Computed values

When GaN in P6₃mc, hexagonal (wurtzite structure, in shear on (10-11) along [-12-10], other stresses relaxed) is calculated with r2SCAN meta-GGA (remark: not checked against measurements), the γ_eng at τ_peak is 31.5 %.